We ran optB86b-vdW on r²SCAN geometries on the Naᵢ defect in TaSi₂ [#180] (remark: not checked against measurements; it pushes an atom of Si off its site) and found that its solution energy of Na relative to bulk Na is 6.51 eV.
We ran r²SCAN on an interstitial La atom in amorphous SiOC with 9% C and no H (q = +1 e, Fermi level in mid-gap, arithmetic mean over the global-minimum sites of the cells) (remark: not checked against measurements; the glass is a bond-switching model) and found that its solution energy referenced to bulk La is -2.11 eV and its solution energy relative to a free La atom is -6.04 eV.
When interstitial C in TaN [P-6m2] (most stable site, C taken from diamond) is calculated with r²SCAN+rVV10 on rescaled r²SCAN geometries (remark: not checked against measurements), the solution energy without ZPE correction is 6.04 eV.
We ran r²SCAN+rVV10 on r²SCAN geometries on an added Ba atom in a-SiO₂ (q = +2 e, Fermi level in mid-gap, arithmetic mean over the global-minimum sites of the cells) (remark: not checked against measurements; a learned potential made the glass) and found that its solution energy referenced to bulk Ba is -3.27 eV and its solution energy relative to a free Ba atom is -5.46 eV.
When an added Y atom in a-TaN (initially placed in the largest voids and relaxed, averaged over sites) is calculated with PBEsol on r²SCAN geometries (remark: not checked against measurements; a learned potential made the glass), the solution energy referenced to bulk Y is -1.52 eV.
When Co on W's site in WSi2 [I4/mmm] (rich limits set by the pure elements or spontaneous vacancies, ignoring other compounds) is calculated with RPBE on r²SCAN geometries (remark: not checked against measurements; may not be converged with the cell's size; the lone guest isn't fully relaxed), the Co impurity formation energy in the W-rich limit, referenced to bulk Co is 1.43 eV and the Co impurity formation energy in the Si-rich limit, referenced to bulk Co is 0.52 eV.
We ran RPBE on r²SCAN geometries on an added Ir atom in a-ZrB₂ (initially placed in the largest voids and relaxed, averaged over sites) (remark: not checked against measurements; a learned potential made the glass) and found that its solution energy referenced to bulk Ir is -0.73 eV.
When the V_Ru–N complex in Ru₂Al₃ [#139] (nitrogen absorbed from gaseous N₂ at a site bordered by 5 Al, counting the cost of creating the vacancy by moving one Ru to its elemental phase) is calculated with PBEsol on rescaled r²SCAN geometries (remark: not checked against measurements), the solution energy without ZPE correction is 1.64 eV and the solution energy with zero-point vibrational energy (ZPVE) evaluated at the r2SCAN level is 1.67 eV.
We ran RPBE on r²SCAN geometries on the W_Ni defect in NiAl [#221] (Δμ_i ≤ 0 and vacancy E_f ≥ 0 as the only bounds on the rich limits, no limits from other compounds) (remark: not checked against measurements) and found that its W impurity formation energy in the Ni-rich limit, referenced to bulk W is 2.48 eV and its W impurity formation energy in the Al-rich limit, referenced to bulk W is 1.44 eV.
When one NH3 molecule in non-crystalline SiO₂ with 1 mol of OH per 6 mol of Si (simulation cell Si₃₆O₇₅H₆) (guest in the most stable position of one cell, its centre 2.52 Å from the nearest atom of the empty glass, nearest guest–host pair N–H at 1.65 Å) is calculated with r²SCAN+rVV10 (remark: not checked against measurements; the glass is a bond-switching model), the E_sol (vs. free gas, < 0 if bound) is -0.79 eV and the ZPE correction to E_sol is 0.11 eV.
We ran RPBE on r²SCAN geometries on the Mo_Ta defect in TaC [#225] (remark: not checked against measurements) and found that its solution energy of Mo relative to bulk Mo and bulk Ta is 1.50 eV.
We ran r²SCAN on r²SCAN+rVV10 geometries on one H2O molecule in amorphous hydrogenated silicon carbonitride (a-SiCN:H) containing 21 at.% hydrogen (Si₄₆N₃₂C₂₆H₂₈ model) (site of lowest insertion energy in one supercell, nearest atom of the unperturbed glass 2.02 Å from its center, tightest contact H–H 1.67 Å) (remark: not checked against measurements; the glass is a bond-switching model; bonds of the glass change; for the intact gas, which may also react with the glass) and found that its E_sol (vs. free gas, < 0 if bound) is -1.04 eV.
We ran DD-PBE0 on r²SCAN geometries on an interstitial Zn in organosilicate glass (SiCOH) with a methyl-to-Si ratio of 1 (q = +1 e, Fermi level in mid-gap, arithmetic mean over the global-minimum sites of the cells) (remark: not checked against measurements; the glass is a bond-switching model) and found that its solution energy relative to a free Zn atom is 0.80 eV.
When an added Al atom in a-Sc₂O₃ (q = +1 e, Fermi level in mid-gap, arithmetic mean over the global-minimum sites of the cells) is calculated with HSE06 on r²SCAN geometries (remark: not checked against measurements; a learned potential made the glass; charge or spin leaves the guest in some cells; an electronic state is unsure; the glass settled further in some cells), the solution energy relative to a free Al atom is -4.50 eV.
We ran HSE06 on r²SCAN geometries on an added Cu atom in a-Ta₃N₅ (q = +2 e, Fermi level in mid-gap, arithmetic mean over the global-minimum sites of the cells) (remark: not checked against measurements; a learned potential made the glass) and found that its solution energy relative to a free Cu atom is -3.47 eV.
When one N2 molecule in a-AlN (guest in the most stable position of one cell, its centre 2.49 Å from the nearest atom of the empty glass, nearest guest–host pair N–Al at 2.07 Å) is calculated with r²SCAN+rVV10 (remark: not checked against measurements; a learned potential made the glass; for the intact gas, which may also react with the glass; the gas is partly an ion, which semilocal DFT favours), the E_sol (vs. free gas, < 0 if bound) is 1.45 eV and the ZPE correction to E_sol is 0.07 eV.
When an extra Ru atom in amorphous Al3O3N (charge 0, mean over cells' lowest sites) is calculated with HSE06 on r²SCAN geometries (remark: not checked against measurements; a learned potential made the glass), the solution energy relative to a free Ru atom is -1.47 eV.
When one NH3 molecule in a-SiC:H with 42 at.% H (modeled as Si₄₀C₄₄H₆₀) (site of lowest insertion energy in one supercell, nearest atom of the unperturbed glass 2.15 Å from its center, tightest contact H–H 1.98 Å) is calculated with rev-vdW-DF2 on r²SCAN+rVV10 geometries (remark: not checked against measurements; the glass is a bond-switching model), the E_sol (vs. free gas, < 0 if bound) is 0.08 eV.
When the Ni_Ta defect in Ta₄N₃ [#139] (chemically ordered alloy, lowest inequivalent site, X-rich limits defined by the pure elements or by vacancies becoming spontaneous, ignoring other phases) is calculated with RPBE on r²SCAN geometries (remark: not checked against measurements), the Ni impurity formation energy in the Ta-rich limit, referenced to bulk Ni is 0.89 eV and the Ni impurity formation energy in the N-rich limit, referenced to bulk Ni is 0.81 eV.
When interstitial B in Al3Sc [Pm-3m] (most stable site, B next to 4 Al and 2 Sc, B taken from B2H6 with release of H2) is calculated with RPBE on rescaled r²SCAN geometries (remark: not checked against measurements), the solution energy without ZPE correction is 1.57 eV and the solution energy with zero-point vibrational energy (ZPVE) evaluated at the r2SCAN level is 1.26 eV.
When an extra Rh atom in amorphous WSi2 (relaxed from the largest voids, mean over sites) is calculated with r²SCAN (remark: not checked against measurements; a learned potential made the glass), the solution energy referenced to bulk Rh is -1.97 eV.
We ran PBEsol on r²SCAN geometries on interstitial Ru in a-Si:H with 10 at.% H (q = -1 e, Fermi level in mid-gap, arithmetic mean over the global-minimum sites of the cells) (remark: not checked against measurements; a learned potential made the glass; an electronic state is unsure; the glass settled further in some cells) and found that its solution energy referenced to bulk Ru is -0.67 eV and its solution energy relative to a free Ru atom is -8.44 eV.
When an added Cu atom in a-Al₂SiO₅ (q = -1 e, Fermi level in mid-gap, arithmetic mean over the global-minimum sites of the cells) is calculated with DD-PBE0 on r²SCAN geometries (remark: not checked against measurements; a learned potential made the glass), the solution energy relative to a free Cu atom is 0.89 eV.
We ran r²SCAN+rVV10 on r²SCAN geometries on an extra Zn atom in amorphous SiO2 of ordinary density, built by bond switching (charge +2, Fermi level at mid-gap, mean over cells' lowest sites) (remark: not checked against measurements; the glass is a bond-switching model) and found that its solution energy referenced to bulk Zn is 2.79 eV and its solution energy relative to a free Zn atom is 1.11 eV.
When one Ne atom in amorphous fluorinated silicon oxide (SiOF) with 7 at.% fluorine (simulation cell Si₃₆F₈O₆₈) (guest in the most stable position of one cell, its centre 3.03 Å from the nearest atom of the empty glass, nearest guest–host pair Ne–F at 3.03 Å) is calculated with r²SCAN+rVV10 (remark: not checked against measurements; the glass is a bond-switching model), the E_sol (vs. free gas, < 0 if bound) is -0.15 eV and the ZPE correction to E_sol is 0.01 eV.
When interstitial Sn in a-SiN:H with 20 at.% H (q = +1 e, Fermi level in mid-gap, arithmetic mean over the global-minimum sites of the cells) is calculated with PBEsol on r²SCAN geometries (remark: not checked against measurements; the glass is a bond-switching model; the guest binds to a flaw of the glass in some cells), the solution energy referenced to bulk Sn is 2.26 eV and the solution energy relative to a free Sn atom is -1.31 eV.
When a-SiO₂ (low density) containing one interstitial Al atom (q = +1 e, Fermi level in mid-gap, arithmetic mean over the global-minimum sites of the cells) is calculated with DD-PBE0 on r²SCAN geometries (remark: not checked against measurements; the glass is a bond-switching model), the solution energy relative to a free Al atom is -2.95 eV.
We ran PBEsol on r²SCAN geometries on a single Sb impurity atom in fluorosilicate glass (FSG) (SiOF) with 7% F (charge state 0, averaged over the lowest-energy site in each cell) (remark: not checked against measurements; the glass is a bond-switching model) and found that its solution energy referenced to bulk Sb is 3.25 eV and its solution energy relative to a free Sb atom is 0.15 eV.
When an extra La atom in fluorosilicate glass (SiOF) with 7% F (charge +2, Fermi level at mid-gap, mean over cells' lowest sites) is calculated with PBEsol on r²SCAN geometries (remark: not checked against measurements; the glass is a bond-switching model), the solution energy referenced to bulk La is 0.13 eV and the solution energy relative to a free La atom is -4.61 eV.
When one Ar atom in organosilicate glass (SiCOH) with CH2 as a quarter of its bridges (modelled as Si32C16O48H32) (at one cell's lowest site, centred 2.8 Å from the nearest atom of the undisturbed glass, closest contact Ar to H 2.83 Å) is calculated with rev-vdW-DF2 on r²SCAN+rVV10 geometries (remark: not checked against measurements; the glass is a bond-switching model), the E_sol (vs. free gas, < 0 if bound) is -0.23 eV.
We ran PBEsol on r²SCAN geometries on an added Ru atom in a-Zr₂Al₂O₇ (q = +4 e, Fermi level in mid-gap, arithmetic mean over the global-minimum sites of the cells) (remark: not checked against measurements; a learned potential made the glass) and found that its solution energy referenced to bulk Ru is 4.11 eV and its solution energy relative to a free Ru atom is -3.65 eV.
When one NO molecule in H-containing amorphous SiOCN (11 at.% H, simulated as Si₄₀O₄₀N₁₈C₁₀H₁₄) (guest in the most stable position of one cell, its centre 2.82 Å from the nearest atom of the empty glass, nearest guest–host pair O–H at 2.72 Å) is calculated with rev-vdW-DF2 on r²SCAN+rVV10 geometries (remark: not checked against measurements; the glass is a bond-switching model; the search can miss sites where the gas takes an electron or reacts), the E_sol (vs. free gas, < 0 if bound) is -0.31 eV.